## manganese aluminum boride MAB phase, point defect W_Mn, 1 in 10
DFT-PBEsol results
substitution energy: 1.06 eV

## In3Ga2P2Sb3 (C2), Zn substituting for Ga, 1 in 6
DFT-HSE06 results
substitution energy: 0.85 eV

## Zr2Ti2Se5Te3 (P1, No. 1), point defect As_Te (site 2 of 3), 1 in 9
optB88-vdW results
remark: doubtful: it includes the strain energy of another functional's geometry
substitution energy: 0.99 eV

## lithium oxide (P42/mnm, No. 136), point defect N_O, 1 in 8
DFT (LDA) results
substitution energy: 5.95 eV

## Zr2Ti3VC6 (P4/mmm, No. 123), point defect Ta_Zr, 1 in 8
DFT-r2SCAN results
substitution energy: -0.44 eV

## silicon carbide (P3m1, No. 156), point defect Re_Si (site 1 of 5), 1 in 20
MACE-MPA-0 (machine-learned potential) results
substitution energy: 3.56 eV

## ordered Mg0.125Cd0.875Te (R3m, No. 160), point defect Sb_Te (site 2 of 8), 1 in 24
DFT-PBEsol results
remark: doubtful: it relaxed to a cell whose proportions differ from the given one's by over 8%
substitution energy: 1.55 eV

## Ti6Ga2P (P-62m, No. 189), point defect Ge_Ga, 1 in 6
DFT-HSE06 results
substitution energy: -1.00 eV

## Sn4S4Se3Te (Cm, No. 8), point defect Ga_Sn (site 3 of 3), 1 in 8
DFT-PBEsol results
substitution energy: 0.32 eV

## LaIrRhAs2 (Cmme, No. 67), point defect P_As (4-fold site), 1 in 12
r2SCAN+SOC results
remark: doubtful: it includes the strain energy of another functional's geometry
substitution energy: -0.67 eV

## ordered SnS1.5Se0.5 (P3m1, No. 156), point defect Al_Sn (next to 6 S), 1 in 8
PET-OMat-S+D3(BJ) (machine-learned potential) results
substitution energy: -0.67 eV

## V4AuC2S (P-6m2, No. 187), point defect Fe_V (site 2 of 2), 1 in 16
DFT-HSE06 results
substitution energy: 3.23 eV

## Rb3K2CuSb2 (R-3m, No. 166), point defect Ca_Rb (next to 3 Cu, 4 K, 4 Rb and 3 Sb), 1 in 12
r2SCAN+D3(BJ) results
substitution energy: 0.63 eV

## germanium disulfide (I-42d, No. 122), point defect Ir_Ge, 1 in 10
SevenNet-l3i5 (machine-learned potential) results
substitution energy: 1.50 eV

## Nb4Mo5 (P-3m1), Ta substituting for Nb (next to 8 Mo and 6 Nb), 1 in 16
DFT-PBEsol results
substitution energy: -0.17 eV

## In2PAs (Cm), Mg substituting for In (site 1 of 8), 1 in 16
DFT-r2SCAN results
substitution energy: 0.22 eV